Calculated properties

Q: What does HSE06 ΔSCF on r2SCAN geometries give for interstitial H next to interstitial N in monoclinic HfO2 (P21/c) (charge 0, atom: Hf with 7 O at 2.11 to 2.25 Å and 1 N at 2.20 Å, 2.2 Å from the defect) (remark: such values missed their lab check, which had only other elements; the frozen core may make Hf's shifts 10 to 20% too large)?
A: The core-level Hf 4f binding-energy shift (relative to the perfect crystal) is 0.02 eV.

Task: estimate the PBEsol on HSE06 geometries result for a Fe interstitial paired with Sn on a lattice site in diamond cubic Si (charge +1, spin 3/2, about C2v symmetry, nucleus: Si with 4 Si at 2.34 to 2.41 Å and 1 Fe at 2.77 Å, 2.77 Å from the atom with the most spin, mean of 4 alike).
Answer: net spin on the atom (in its Voronoi cell) 0.003 electrons

Task: estimate the r2SCAN + T-matrix and Boltzmann transport result for Li on a lattice site in diamond (C) (net charge +1, 2 unpaired e⁻, Li relaxes away from the ideal site, 1E20 defects/cc, no scattering by free electrons or holes) (remark: this method missed its lab check on dopants that give free carriers; leaves out scattering by the defect's spin or reorientation; rough, as an atom is too loosely held to be harmonic).
Answer: mean phonon-defect scattering rate (4 THz) 0.68 ns⁻¹, mean phonon-defect scattering rate (6 THz) 4.0 ns⁻¹, mean phonon-defect scattering rate (8 THz) 16 ns⁻¹, mean phonon-defect scattering rate (12 THz) 250 ns⁻¹, mean phonon-defect scattering rate (16 THz) 150 ns⁻¹ and mean phonon-defect scattering rate (24 THz) 110 ns⁻¹

Q: What does scalar-relativistic PBE0 give for the Si + Au system (two neutral atoms in free space) (lowest-energy state found, with respect to the isolated atoms) (remark: not checked against measurements)?
A: The interaction energy (0.6 Å apart) is 883.8 eV, the interaction energy (0.7 Å apart) is 525.6 eV, the interaction energy (0.8 Å apart) is 325.4 eV, the interaction energy (0.9 Å apart) is 203.2 eV, the interaction energy (1 Å apart) is 126.0 eV and the interaction energy (1.1 Å apart) is 78.50 eV.